First-principles data

r2SCAN+U run on Ni2FeSbO6 (R3) finished: electron effective mass m* = 18.00 mₑ